First-principles data

Task: estimate the r2SCAN meta-GGA result for La6Al2GeS14 [P3, no. 143].
Answer: maximum phonon frequency 500 cm⁻¹, zone-center wavenumber νLO of the highest longitudinal mode 495 cm⁻¹, phonon band center 203 cm⁻¹, first-moment Debye temperature 389 K, widest gap in the phonon density of states 43 cm⁻¹ and ZPE 37.7 meV per atom

Q: What does r2SCAN+rVV10 give for KPb2Cl5 [P21/c]?
A: The maximum phonon frequency is 231 cm⁻¹, the zone-center wavenumber νLO of the highest longitudinal mode is 231 cm⁻¹, the phonon band center is 115 cm⁻¹, the first-moment Debye temperature is 220 K, the widest gap in the phonon density of states is 0 cm⁻¹ and the ZPE is 21.4 meV per atom.

Task: estimate the r2SCAN meta-GGA result for TaFeSi [Pnma].
Answer: maximum phonon frequency 440 cm⁻¹, phonon band center 244 cm⁻¹, first-moment Debye temperature 468 K, widest gap in the phonon density of states 96 cm⁻¹, ZPE 45.3 meV per atom and specific heat cv at 298 K 0.247 kJ/(kg K)

Task: estimate the r2SCAN meta-GGA result for La3AuO6 [P2/m].
Answer: maximum phonon frequency 660 cm⁻¹, zone-center wavenumber νLO of the highest longitudinal mode 660 cm⁻¹, phonon band center 282 cm⁻¹, first-moment Debye temperature 541 K, widest gap in the phonon density of states 0 cm⁻¹ and ZPE 52.4 meV per atom